First-principles data

We ran r2SCAN on HSE06 geometries on N on O's site next to Zn on Sn's site in rutile SnO2 in P42/mnm (charge 0, spin 1/2, about C1 symmetry, nucleus: Sn with 5 O at 2.02 to 2.11 Å and 1 N at 2.16 Å, 2.16 Å from the atom with the most spin) (remark: the isotropic part lacks core polarization) and found that its isotropic ¹¹⁹Sn hyperfine coupling a is 345 MHz and its axial ¹¹⁹Sn hyperfine coupling b (A∥ = a + 2b) is 9.92 MHz.